Calculated properties

Q: What does band alignment (HSE06, as a correction to r²SCAN) give for a (010) slab of HfO6ScTa (space group Pbcn, #60) (against: SiC) (remark: from the mean of two faces 0.5 eV apart; about 0.4 eV less on a face of like energy)?
A: The lower of the HSE06 electron and hole injection barriers from cubic SiC at the lowest-energy surface is 1.45 eV.